Calculated properties

According to r²SCAN, Fe2Se3 [Imm2] has an electron effective mass for density of states calculations of 7.996 m₀, a m*_e along the lightest axis of 0.996 m₀, a largest principal value of the conduction-band effective mass tensor of 7.262 m₀, an energy of the next band above the CBM at the same k-point, relative to the CBM of 0.40 eV, a valence-band DOS effective mass of 3.353 m₀ and a lowest hole effective mass in any crystal direction of 0.809 m₀.
At the r²SCAN level, Li2ZrN2 [P-3m1] shows an electron effective mass for density of states calculations of 2.80 m₀, a m*_e along the lightest axis of 0.58 m₀, a largest principal value of the conduction-band effective mass tensor of 5.12 m₀, an energy of the next band above the CBM at the same k-point, relative to the CBM of 3.15 eV, a valence-band DOS effective mass of 1.41 m₀ and a lowest hole effective mass in any crystal direction of 0.44 m₀.
According to r²SCAN+D4, Hg2SbBr [Pmma] has an electron effective mass for density of states calculations of 0.14 m₀, a minimum energy separation to the next conduction band for states near the CBM of 0.87 eV, a m*_e along the lightest axis of 0.04 m₀, a largest principal value of the conduction-band effective mass tensor of 0.41 m₀, an energy of the next band above the CBM at the same k-point, relative to the CBM of 1.02 eV and a valence-band DOS effective mass of 1.78 m₀.
According to r²SCAN, LiZnP [F-43m] has an electron effective mass for density of states calculations of 0.776 m₀, a m*_e along the lightest axis of 0.206 m₀, a largest principal value of the conduction-band effective mass tensor of 0.206 m₀, an energy of the next band above the CBM at the same k-point, relative to the CBM of 2.03 eV, a valence-band DOS effective mass of 1.657 m₀ and a lowest hole effective mass in any crystal direction of 0.366 m₀.
At the r²SCAN+rVV10 level, Rb2LiInI6 [Fm-3m] shows an electron effective mass for density of states calculations of 0.26 m₀, a m*_e along the lightest axis of 0.28 m₀, a largest principal value of the conduction-band effective mass tensor of 0.28 m₀, an energy of the next band above the CBM at the same k-point, relative to the CBM of 3.31 eV, a valence-band DOS effective mass of 4.60 m₀ and a lowest hole effective mass in any crystal direction of 1.12 m₀.
According to r²SCAN, LaAgTiO4 [P4/nmm] has an electron effective mass for density of states calculations of 0.80 m₀, a m*_e along the lightest axis of 0.65 m₀, a largest principal value of the conduction-band effective mass tensor of 1.67 m₀, an energy of the next band above the CBM at the same k-point, relative to the CBM of 0.76 eV, a valence-band DOS effective mass of 5.40 m₀ and a lowest hole effective mass in any crystal direction of 1.01 m₀.
At the r²SCAN level, Li4GeO4 [Cmcm] shows an electron effective mass for density of states calculations of 0.58 m₀, a m*_e along the lightest axis of 0.55 m₀, a largest principal value of the conduction-band effective mass tensor of 0.63 m₀, an energy of the next band above the CBM at the same k-point, relative to the CBM of 1.72 eV, a valence-band DOS effective mass of 4.98 m₀ and a lowest hole effective mass in any crystal direction of 1.60 m₀.
At the r²SCAN level, LiCaFeAs2 [P2/m] shows an electron effective mass for density of states calculations of 2.62 m₀, a m*_e along the lightest axis of 1.13 m₀, a largest principal value of the conduction-band effective mass tensor of 6.05 m₀, an energy of the next band above the CBM at the same k-point, relative to the CBM of 0.46 eV, a valence-band DOS effective mass of 0.84 m₀ and a lowest hole effective mass in any crystal direction of 0.41 m₀.
According to r²SCAN, Ba2Mg(BO3)2 [R-3m] has an electron effective mass for density of states calculations of 2.92 m₀, a m*_e along the lightest axis of 0.63 m₀, a largest principal value of the conduction-band effective mass tensor of 1.42 m₀, an energy of the next band above the CBM at the same k-point, relative to the CBM of 0.23 eV, a valence-band DOS effective mass of 1.88 m₀ and a lowest hole effective mass in any crystal direction of 1.13 m₀.
At the r²SCAN level, KCrSe2 [R-3m] shows an electron effective mass for density of states calculations of 1.08 m₀, a m*_e along the lightest axis of 0.43 m₀, a largest principal value of the conduction-band effective mass tensor of 0.87 m₀, an energy of the next band above the CBM at the same k-point, relative to the CBM of 0.96 eV, a valence-band DOS effective mass of 2.11 m₀ and a lowest hole effective mass in any crystal direction of 1.32 m₀.
At the r²SCAN+D4 level, hexagonal GeSb2Te4 [R-3m] shows an electron effective mass for density of states calculations of 0.94 m₀, a minimum energy separation to the next conduction band for states near the CBM of 0.00 eV, a m*_e along the lightest axis of 0.12 m₀, a largest principal value of the conduction-band effective mass tensor of 0.44 m₀, an energy of the next band above the CBM at the same k-point, relative to the CBM of 0.13 eV and a valence-band DOS effective mass of 0.16 m₀.
At the r²SCAN+D4 level, Ga4GeSiS4 [P3m1] shows an electron effective mass for density of states calculations of 0.23 m₀, a minimum energy separation to the next conduction band for states near the CBM of 0.35 eV, a m*_e along the lightest axis of 0.22 m₀, a largest principal value of the conduction-band effective mass tensor of 0.29 m₀, an energy of the next band above the CBM at the same k-point, relative to the CBM of 0.47 eV and a valence-band DOS effective mass of 1.16 m₀.
According to r²SCAN+rVV10, CsInTe2 [I-4m2] has an electron effective mass for density of states calculations of 0.19 m₀, a m*_e along the lightest axis of 0.19 m₀, a largest principal value of the conduction-band effective mass tensor of 0.20 m₀, an energy of the next band above the CBM at the same k-point, relative to the CBM of 1.35 eV, a valence-band DOS effective mass of 4.83 m₀ and a lowest hole effective mass in any crystal direction of 0.69 m₀.
According to r²SCAN, CdSb2O6 [P-31m] has an electron effective mass for density of states calculations of 0.27 m₀, a m*_e along the lightest axis of 0.26 m₀, a largest principal value of the conduction-band effective mass tensor of 0.31 m₀, an energy of the next band above the CBM at the same k-point, relative to the CBM of 4.15 eV, a valence-band DOS effective mass of 12.73 m₀ and a lowest hole effective mass in any crystal direction of 1.85 m₀.
According to r²SCAN+rVV10, 1T-SnSe2 has an electron effective mass for density of states calculations of 1.26 m₀, a m*_e along the lightest axis of 0.31 m₀, a largest principal value of the conduction-band effective mass tensor of 0.49 m₀, an energy of the next band above the CBM at the same k-point, relative to the CBM of 3.75 eV, a valence-band DOS effective mass of 4.92 m₀ and a lowest hole effective mass in any crystal direction of 0.65 m₀. Experimentally, it has an electron mass of 0.4 m_e (single crystal, effective mass, n-type, uncertainty 0.2).
According to r²SCAN+rVV10, Ga4P4Se3S13 [P1] has an electron effective mass for density of states calculations of 1.62 m₀, a m*_e along the lightest axis of 0.76 m₀, a largest principal value of the conduction-band effective mass tensor of 3.27 m₀, an energy of the next band above the CBM at the same k-point, relative to the CBM of 0.14 eV, a valence-band DOS effective mass of 1.19 m₀ and a lowest hole effective mass in any crystal direction of 0.93 m₀.
According to r²SCAN, Sr2ThMn2As4 [C2/m] has an electron effective mass for density of states calculations of 0.56 m₀, a m*_e along the lightest axis of 0.25 m₀, a largest principal value of the conduction-band effective mass tensor of 2.55 m₀, an energy of the next band above the CBM at the same k-point, relative to the CBM of 0.81 eV, a valence-band DOS effective mass of 1.08 m₀ and a lowest hole effective mass in any crystal direction of 0.27 m₀.
According to r²SCAN+rVV10, SrSnS2 [Pm] has an electron effective mass for density of states calculations of 0.39 m₀, a m*_e along the lightest axis of 0.16 m₀, a largest principal value of the conduction-band effective mass tensor of 0.46 m₀, an energy of the next band above the CBM at the same k-point, relative to the CBM of 1.34 eV, a valence-band DOS effective mass of 0.43 m₀ and a lowest hole effective mass in any crystal direction of 0.15 m₀.
According to r²SCAN+rVV10, SiAs [P6_3/mmc] has an electron effective mass for density of states calculations of 1.15 m₀, a m*_e along the lightest axis of 0.311 m₀, a largest principal value of the conduction-band effective mass tensor of 0.536 m₀, an energy of the next band above the CBM at the same k-point, relative to the CBM of 0.59 eV, a valence-band DOS effective mass of 0.544 m₀ and a lowest hole effective mass in any crystal direction of 0.144 m₀.
According to r²SCAN, KNa2BO3 [Pmmn] has an electron effective mass for density of states calculations of 0.52 m₀, a m*_e along the lightest axis of 0.45 m₀, a largest principal value of the conduction-band effective mass tensor of 0.59 m₀, an energy of the next band above the CBM at the same k-point, relative to the CBM of 2.81 eV, a valence-band DOS effective mass of 3.15 m₀ and a lowest hole effective mass in any crystal direction of 1.85 m₀.
At the r²SCAN level, CaTiN2 [Pmmn] shows an electron effective mass for density of states calculations of 1.16 m₀, a m*_e along the lightest axis of 0.22 m₀, an energy of the next band above the CBM at the same k-point, relative to the CBM of 1.77 eV, a valence-band DOS effective mass of 0.68 m₀, a lowest hole effective mass in any crystal direction of 0.49 m₀ and a largest principal effective mass of holes of 1.46 m₀.
At the r²SCAN+rVV10 level, TlBa2BiS4 [P2/c] shows an electron effective mass for density of states calculations of 1.38 m₀, a m*_e along the lightest axis of 0.30 m₀, a largest principal value of the conduction-band effective mass tensor of 5.42 m₀, an energy of the next band above the CBM at the same k-point, relative to the CBM of 0.02 eV, a valence-band DOS effective mass of 1.08 m₀ and a lowest hole effective mass in any crystal direction of 0.32 m₀.
According to r²SCAN, Cs3TlCl4 [Pm-3m] has an electron effective mass for density of states calculations of 3.69 m₀, a m*_e along the lightest axis of 0.848 m₀, a largest principal value of the conduction-band effective mass tensor of 0.848 m₀, an energy of the next band above the CBM at the same k-point, relative to the CBM of 0.00 eV, a valence-band DOS effective mass of 0.754 m₀ and a lowest hole effective mass in any crystal direction of 0.808 m₀.
According to r²SCAN+rVV10, orthorhombic LiInSe2 has an electron effective mass for density of states calculations of 0.26 m₀, a m*_e along the lightest axis of 0.24 m₀, a largest principal value of the conduction-band effective mass tensor of 0.31 m₀, an energy of the next band above the CBM at the same k-point, relative to the CBM of 0.78 eV, a valence-band DOS effective mass of 1.61 m₀ and a lowest hole effective mass in any crystal direction of 0.92 m₀.